## triclinic Mg2Ag4Ga2OF13 (space group P1), near configuration
r2SCAN results
minimum distance between the two oxygen atoms: 2.682 Å